Simulation summary

α-cristobalite SiO2 cut along the (101) plane and hydroxylated to 4.9 Q³ Si–OH groups per nm², etch step (*O)SiF3 + HCl(g) → *OH + SiClF3(g) (HCl breaking the last Si-O back bond), computational cell spanning 1.63 nm² in the surface plane by HSE06-D3(BJ)//r2SCAN+rVV10 with a CCSD(T) cluster correction (remark: not checked against measurements) → adsorption energy E_ads before reaction (negative = exothermic) -0.40 eV, ΣE(isolated products) − ΣE(isolated reactants) 0.64 eV, energy of the adsorbed products relative to the separated reactants 0.31 eV, E_des of the gaseous product 0.33 eV
Si(100)-(2×1):F with one F on each dimer atom, etch step (*Si)2(*SiF)Si• + CH3F(g) → (*Si)2(*SiF)SiF + CH3(g) (the dangling bond taking F from CH3F), simulation cell with a 1.18 nm² cross-section parallel to the surface by RPBE//r2SCAN+rVV10 (remark: not checked against measurements) → E_ads before reaction (negative = bound) 0.06 eV, energy change of reaction, separated reactants to products after desorption -0.65 eV, reaction energy before product desorption, relative to the separated reactants -0.38 eV, energy to desorb the gaseous product -0.27 eV